DFT results

adsorbate-free Ru (0001) facet, surface Ru atom (bonded to 9 Ru, and to 2 C of the adsorbate; level with the adsorbate-free surface's top heavy atom; one of 2 alike) beside the adsorbed product of the step Ru(EtCp)2 → C14H17Ru* + H* (Ru(EtCp)2 dissociates at a C-H bond of an ethyl's CH3), 0.99 nm⁻² coverage
functional: r2SCAN on r2SCAN+rVV10 geometries
remark: the product may have lower forms
ground-state q_Bader(Ru): 0.05 e
Bader charge on Ru in the core-hole state, including the charge of the hole: -0.23 e

pristine RuAl(110), surface Ru atom (bonded to H, 6 Al and 4 Ru, and to C of the adsorbate; 0.1 Å above the adsorbate-free surface's top heavy atom; one of 2 alike) beside reacted GaEt3 (split into C2H5Ga (on Al and Ru) and 2 × C2H5 (on Ru)), 1.00 nm⁻² coverage
functional: r2SCAN on r2SCAN+rVV10 geometries
remark: other products may be lower
ground-state q_Bader(Ru): -1.67 e
Bader charge on Ru in the core-hole state, including the charge of the hole: -1.51 e

fluorinated monoclinic HfO2(-111), with 18.3 F per nm², Ru atom (bonded to 4 O) of intact adsorbed RuO4, coverage 0.76 per nm²
functional: r2SCAN on r2SCAN+rVV10 geometries
remark: the surface is metastable, as it has a lower form; a bond of the surface opens
ground-state q_Bader(Ru): 2.24 e

one ruthenium atom on an unsupported 1T-TiS2 monolayer with two sulfur vacancies, one on each side, at the closest possible distance, where the atom settles on the sheet
functional: r2SCAN+rVV10
Bader partial charge of ruthenium: -0.06 e
Hirshfeld moment on Ru: 0.07 μB
net magnetic moment (spin): 2 μB
minimum Ru–Ti separation: 2.32 Å
minimum Ru–S separation: 2.42 Å